Task: estimate the PBEsol result for yttrium orthoaluminate (YAlO3) (R-3c) (remark: doubtful).
Answer: lowest optical phonon at the zone centre (negative if imaginary) 12.53 cm⁻¹

Q: What does vdW-DF-cx give for ordered Si0.5Ge0.125Sn0.375 (Cm) (-1% strain applied along the [100] axis)?
A: The density of states within about 0.2 eV of the Fermi level is 0.031 states/eV per atom.